First-principles data

Formula	System	Theory	Remark	Electrostatic potential jump from the vacuum below to the vacuum above [mV]
a bilayer of PtSSe (Se-Pt-S from the bottom) on PtS2 in AbC AbC stacking	sites lettered from the bottom, anions in capitals, strained to a common lattice	HSE06-D3(BJ) on r2SCAN+rVV10 geometries	not checked against measurements	-646.7
bilayer of SnSSe (S-Sn-Se from the bottom) midway between AbC AbC and AbC BcA stacking	stacking sequence read from the bottom up, capital letters denote anions	optB86b-vdW	not checked against measurements	581.5